DFT results

With MS0, we obtain for the P_S defect (next to 2 Cr, 1 Ga and 1 Ti) in Ti2Cr2GaS8 (Imm2) (1 in every 16 substituted) (remark: doubtful: it includes the strain energy of another functional's geometry) an energy of substitution of 1.53 eV.